{"formula": "wurtzite GaN", "sg": "P63mc", "case": "Mn on Ga's site next to a vacancy of N, charge 0, spin 5/2, about Cs symmetry, nucleus: Ga with 4 N at 1.94 to 1.97 Å, 5.13 Å from the atom with the most spin", "xc": "r2SCAN on HSE06 geometries", "e²qQ/h for ⁶⁹Ga [MHz]": 6.78, "net spin within the atom's Voronoi cell [electrons]": 0.005}